DFT results

LAK on r2SCAN geometries predicts that an In atom (bonded to 6 O at 2.14 to 2.32 Å) in a-InGaO (In:Ga = 3:1) (defect-free, quenched sample 6) (remark: such values missed their lab check, which had only other elements; a learned potential made the glass) has a nuclear quadrupole interaction constant C_Q(¹¹⁵In) of 126 MHz.
DD-r2SCAN gives the complex formed by oxygen substituting for phosphorus and silicon substituting for indium in zinc blende indium phosphide (space group #216) (in its lowest form at each charge) a relaxation volume in charge state 0 of -33.4 Å³, a lowest (most negative or least positive) strain derivative of the formation energy among defect orientations, (001) biaxial tension, q = 0 of 62 meV/%, a maximum dE_f/dε over defect orientations for biaxial tensile strain in the (001) plane, charge state 0 of 281 meV/%, a strain derivative of the defect formation energy for uniaxial stress along [110] (tensile strain positive), charge state 0, minimum over defect orientations of -3 meV/% and a highest slope of formation energy vs. tensile strain among defect orientations, uniaxial stress along [110], charge 0 of 161 meV/%.
r2SCAN predicts that the Ru-O pair (Ru on Co's site and interstitial O) in Co (space group Fm-3m) (108-site supercell, 2.03 Å apart, sharing 4 host neighbours, O beside 5 Co) has a local magnetic moment on Ru of 1.18 μ_B and a local magnetic moment on O of 0.15 μ_B.
PBEsol on rescaled r2SCAN geometries predicts that a free-standing 0.72 nm thick (100) film of Ta2Si (space group I4/mcm) (7 atomic layers, both faces Si-terminated, 300 K, current along [010]) (remark: not checked against measurements) has a ballistic Landauer conductance per width of 4.58 G₀/nm, a Sharvin conductance per unit cross section G<sub>Sh</sub>/A of 0.495 ×10¹⁵ S/m², a ballistic conductance per unit area relative to bulk of 1.25 and a CRTA conductivity divided by the bulk value at identical τ of 1.20.
LAK on r2SCAN geometries predicts that an O atom (bonded to 2 In and 1 Ga; 3.83 Å from the defect) at an O vacancy holding one H (charge -1; as H on metal; the missing O was bonded to 3 In; nearest metals In at 1.7 Å, In at 1.7 Å, In at 2.2 Å, Zn at 3.1 Å and Zn at 3.3 Å) in amorphous InGaZnO<sub>4</sub> with a low mass density of 4.75 g cm⁻³ (remark: such values missed their lab check; a learned potential made the glass; it may ionize in a larger cell; metals trap two of the electrons, and in HSE06 such forms are almost never as stable as charge +1) has a NQCC C_Q for ¹⁷O of -3.80 MHz.
harmonic transition-state theory on r2SCAN+rVV10//rev-vdW-DF2 gives the reaction Ir(EtCp)(cod)* → Ir(cod)* + (EtCp)* on Ir(211) precovered with 1.1 (EtCp) per nm² (1.82 nm² cell, cod: 1,5-cyclooctadiene) (remark: the same calculation in rev-vdW-DF2 missed its lab check on clean surfaces' barriers; the barrier may be far too high, as the path may not begin at the reactant's lowest pose; the layer rearranges into a higher form than its reference, and a lower one may exist; the search may have missed a lower arrangement of the layer; the path may rise further; any barrier to entering the layer is left out; only an estimate, as no saddle converged; may be too fast, as any rise to the separated fragments isn't counted) a log10 γ (reaction probability per gas-phase collision with the surface, no blocking by the layer, 300 °C) of 0.0.
HISS predicts that the complex formed by substitutional indium and substitutional platinum in diamond cubic silicon (space group #227) (net spin 1 μB at charge 0 and 0 μB at charge -1) (remark: such barriers missed their lab check, and real ones can be far lower) has a Marcus electron-capture barrier, q = 0 of 0.22 eV.
r2SCAN predicts that an O atom (bonded to 2 Ga and 1 Zn; 2.60 Å from the defect) at an O vacancy holding two H (charge 0; as two H on metals; the missing O was bonded to 2 Ga and 2 Zn; nearest metals Zn at 1.7 Å, Ga at 2.0 Å, Ga at 2.2 Å, Zn at 2.4 Å and Zn at 3.5 Å) in a-GaZnO (Ga:Zn = 2:1) (remark: not checked against measurements; a learned potential made the glass; with the core hole its sign may differ) has an initial-state O 1s binding energy relative to the average for oxygen in the defect-free film of -0.15 eV and an initial-state contribution to the O 1s binding energy shift, referenced to the same atom with no defect present of -0.14 eV.
rev-vdW-DF2 predicts that the reaction Mo(CH2CHCH2)Cp(CO)2* → Mo(cyclo[CCHCHCHCH])(CH2CHCH2)(CO)2* + H* on Mo(321) has a magnitude of the imaginary vibrational wavenumber at the saddle point, slab kept rigid of 1115 1/cm, a net Bader charge of the adsorbate at the transition state of -3.36 e and a zero-point energy correction to the forward activation energy of -0.18 eV.
LDA on r2SCAN+rVV10 geometries gives a free-standing (001) slab of antipolar orthorhombic (Pbca) Hf<sub>0.5</sub>Zr<sub>0.5</sub>O<sub>2</sub> with 5 cation layers (indexed on a 10.0 × 5.2 × 5.1 Å cell, Hf and Zr in alternate planes, bare) (remark: not checked against measurements; it may have no barrier to the lower form; only metastable) an E<sub>surf</sub> (mean of both faces) of 2.02 J/m^2, a ΔE<sub>tot</sub> w.r.t. the bulk P21/c phase of 689.8 meV per cation and an absolute electrostatic potential energy difference between the vacuum regions on either side of the slab of 0.00 eV.
harmonic transition-state theory on optB88-vdW//rev-vdW-DF2 predicts that the surface step ZrF4* + SiI3* → ZrF3* + SiFI3* at the Si-terminated (021) surface of ZrSi2 (axes c < a < b) (remark: the same calculation in rev-vdW-DF2 missed its lab check on barriers; further bonds break past the saddle) has a base-10 logarithm of the per-site forward rate constant in s⁻¹ at 200 °C and unit coverages of 3.9, a base-10 logarithm of the per-site forward rate constant in s⁻¹ at 300 °C and unit coverages of 5.5, a base-10 logarithm of the per-site forward rate constant in s⁻¹ at 400 °C and unit coverages of 6.7 and a base-10 logarithm of the per-site reverse rate constant in s⁻¹ at 300 °C and unit coverages of 12.5.
LAK on r2SCAN geometries predicts that an O atom (bonded to 2 In and 2 Zn; 3.61 Å from the defect) at interstitial H (charge -1; as a hydroxyl; nearest metals Ga at 2.3 Å, Ga at 2.4 Å, In at 2.7 Å, In at 2.8 Å and In at 3.0 Å) in amorphous phase of In-Ga-Zn-O with 2:3:1 cation stoichiometry (remark: such values missed their lab check; a learned potential made the glass; metals trap two of the electrons, and in HSE06 such forms are almost never as stable as charge +1; includes a lasting rearrangement of the glass) has a NQCC C_Q for ¹⁷O of -2.42 MHz.